First-principles data

[r²SCAN with a full core hole] a-InGaZnO4 obtained at a quenching rate of 3 K ps⁻¹, O atom (of a hydroxyl; neighbours Zn at 2.10 Å (which has 4 O), In at 2.17 Å (5 O), In at 2.65 Å (6 O); H at 0.974 Å; 0.97 Å from the defect) at interstitial H (charge +1; as a hydroxyl; nearest metals Ga at 2.4 Å, Zn at 2.5 Å, In at 2.6 Å, In at 3.1 Å and Zn at 3.1 Å) (remark: such values missed their lab check; a learned potential made the glass): shift of the onset of the O K-edge absorption (relative to the same atom without the defect) = 1.78 eV, shift of the centroid of the O K-edge absorption (relative to the same atom without the defect) = 0.73 eV
[LAK with a full core hole on r²SCAN geometries] In-Zn-O in the amorphous phase (In:Zn at. ratio 2:1), O atom (neighbours Zn at 2.03 Å (which has 4 O), In at 2.14 Å (5 O), In at 2.25 Å (6 O), In at 2.29 Å (6 O); 2.67 Å from the defect) at an O vacancy (charge 0; the missing O was bonded to 3 In and 1 Zn; nearest metals In at 1.7 Å, In at 2.2 Å, Zn at 2.3 Å, In at 2.7 Å and Zn at 3.4 Å) (remark: such values missed their lab check; a learned potential made the glass; it may ionize in a larger cell): shift of the onset of the O K-edge absorption (relative to the same atom without the defect) = 0.01 eV, shift of the centroid of the O K-edge absorption (relative to the same atom without the defect) = -0.31 eV
[LAK with a full core hole on r²SCAN geometries] amorphous phase of In-Ga-Zn-O with 2:3:1 cation stoichiometry, O atom (neighbours Ga at 1.94 Å (which has 6 O), Ga at 1.97 Å (5 O), In at 2.06 Å (5 O); 2.81 Å from the defect) at an O vacancy (charge 0; the missing O was bonded to 2 In and 1 Ga; nearest metals In at 2.2 Å, In at 2.3 Å, Ga at 2.9 Å, In at 3.0 Å and Zn at 3.4 Å) (remark: such values missed their lab check; a learned potential made the glass; it may ionize in a larger cell): shift of the onset of the O K-edge absorption (relative to the same atom without the defect) = -0.97 eV, shift of the centroid of the O K-edge absorption (relative to the same atom without the defect) = -0.08 eV
[r²SCAN with a full core hole] amorphous Ga-Zn oxide (Ga:Zn = 1:1), O atom (neighbours Ga at 1.82 Å (which has 4 O), Zn at 1.89 Å (3 O), Ga at 1.89 Å (4 O); 2.89 Å from the defect) at an O vacancy (charge +2; the missing O was bonded to 2 Ga and 2 Zn; nearest metals Ga at 1.9 Å, Zn at 2.2 Å, Zn at 2.3 Å, Ga at 3.3 Å and Zn at 3.6 Å) (remark: such values missed their lab check; a learned potential made the glass; includes a lasting rearrangement of the glass): shift of the onset of the O K-edge absorption (relative to the same atom without the defect) = -0.02 eV, shift of the centroid of the O K-edge absorption (relative to the same atom without the defect) = -0.21 eV
[LAK with a full core hole on r²SCAN geometries] In-Ga-O in the amorphous phase (In:Ga at. ratio 3:1), O atom (of a hydroxyl; neighbours Ga at 2.08 Å (which has 6 O), In at 2.14 Å (5 O), Ga at 2.16 Å (5 O); H at 0.992 Å; 0.99 Å from the defect) at interstitial H (charge +1; as a hydroxyl; nearest metals In at 2.6 Å, Ga at 2.6 Å, Ga at 2.7 Å, In at 2.9 Å and In at 2.9 Å) (remark: such values missed their lab check; a learned potential made the glass): shift of the onset of the O K-edge absorption (relative to the same atom without the defect) = 2.02 eV, shift of the centroid of the O K-edge absorption (relative to the same atom without the defect) = 0.86 eV
[r²SCAN with half a core hole] In-Ga-O in the amorphous phase (In:Ga at. ratio 1:2), O atom (neighbours Ga at 1.91 Å (which has 4 O), Ga at 1.93 Å (5 O), In at 2.05 Å (5 O); 1.44 Å from the defect) at an O vacancy (charge +2; the missing O was bonded to 1 In and 2 Ga; nearest metals Ga at 1.7 Å, Ga at 2.0 Å, In at 2.5 Å, Ga at 3.0 Å and Ga at 3.0 Å) (remark: such values missed their lab check; a learned potential made the glass): shift of the onset of the O K-edge absorption (relative to the same atom without the defect) = 0.52 eV, shift of the centroid of the O K-edge absorption (relative to the same atom without the defect) = -0.04 eV
[r²SCAN with a full core hole] In-Ga-O in the amorphous phase (In:Ga at. ratio 2:1), O atom (of a hydroxyl; neighbours In at 2.15 Å (which has 6 O), In at 2.16 Å (6 O); H at 0.969 Å; 0.97 Å from the defect) at interstitial H (charge +1; as a hydroxyl; nearest metals In at 2.5 Å, In at 2.6 Å, In at 2.8 Å, Ga at 2.9 Å and In at 3.0 Å) (remark: such values missed their lab check; a learned potential made the glass; includes a lasting rearrangement of the glass): shift of the onset of the O K-edge absorption (relative to the same atom without the defect) = 1.06 eV, shift of the centroid of the O K-edge absorption (relative to the same atom without the defect) = 0.30 eV